The recoil ejection of W from the surface of clean W(110) surface after addition of 7.1 H/nm² (outward normal kick, W site with 10 W-W and 3 W-H bonds to the surface, 1.07 Å down from the uppermost atom, 0.85 nm² surface cell at 0 K) was studied in r2SCAN molecular dynamics (remark: not checked against measurements; the free atom's calculated spin isn't the real one's), where its estimated outward kinetic energy Ek retained by the tungsten atom after ejection by a recoil of 11.34 eV equals 0.46 eV and its estimated outward kinetic energy Ek retained by the tungsten atom after ejection by a recoil of 14.57 eV equals 3.84 eV.